{"compound": "AuCN (gold monocyanide)", "space_group": "R3m", "method": "rVV10", "elastic constant C44 [GPa]": -1.60}
{"compound": "Ba2F2O3Ti", "space_group": "P4/nmm", "method": "SevenNet-l3i5 (machine-learned potential)", "elastic constant C44 [GPa]": 28.95, "Poisson's ratio (Hill average)": 0.320, "longitudinal speed of sound in a polycrystal [km/s]": 4.920, "transverse speed of sound in a polycrystal [km/s]": 2.531, "elastic Debye temperature [K]": 333.1}
{"compound": "Cl4Cu2Zn", "space_group": "I-42m", "method": "MACE-MPA-0 (machine-learned potential)", "elastic constant C44 [GPa]": 13.69, "Poisson's ratio (Hill average)": 0.247, "longitudinal speed of sound in a polycrystal [km/s]": 2.876, "transverse speed of sound in a polycrystal [km/s]": 1.666, "elastic Debye temperature [K]": 192.8}
{"compound": "Zn4MnSe4Te", "space_group": "I-4", "system": "on the lattice of Cd4MnSe4Te", "method": "PET-OMat-S (machine-learned potential)", "elastic constant C44 [GPa]": 20.50, "Poisson's ratio (Hill average)": 0.166, "longitudinal speed of sound in a polycrystal [km/s]": 3.246, "transverse speed of sound in a polycrystal [km/s]": 2.054, "elastic Debye temperature [K]": 216.3}